| Crystal | Space group | System | Theory | Remark | Result |
|---|---|---|---|---|---|
| barium hexatitanate (BaTi₆O₁₃) | P1̄, No. 2 | Ag interstitial (Agᵢ) | r2SCAN | may include the filling of a band | binding energy of one added Ag atom -1.52 eV |
| gadolinium molybdate (Gd₂Mo₃O₁₂) | P4̄2₁m, No. 113 | Ag interstitial (Agᵢ) | r2SCAN | may include the filling of a band | binding energy of one added Ag atom -2.10 eV |
| β-strontium aluminate | P6₃, No. 173 | Ag interstitial (Agᵢ) | r2SCAN | - | binding energy of one added Ag atom -3.15 eV; volume that one added Ag atom takes up 5.5 Å³; change of the cell's net moment with one Ag atom added 1 μB |
| SiO2 | C2/m | interstitial Ag | r2SCAN | - | binding energy of one added Ag atom -2.63 eV; volume that one added Ag atom takes up -7.3 Å³; change of the cell's net moment with one Ag atom added 1 μB |